Simulation summary

Compound; Space group; System; Functional; Remark; Result
B₃PN₂; Cmcm; -; vdW-DF; -; hole mass (harmonic mean over directions) 0.295 m_e
ordered LaSi₀.₈₇₅Ge₀.₁₂₅; Cm; -; HSE06; -; formation energy -0.84 eV/atom
Cu₂SiTe₃(010) slab; Cc; 18.7 Å thin film; HISS; -; calculated smallest direct gap 1.074 eV
MnNi₃Te₄; P-43m; -; r²SCAN; not the ground state; net magnetic moment 0.37 μB/atom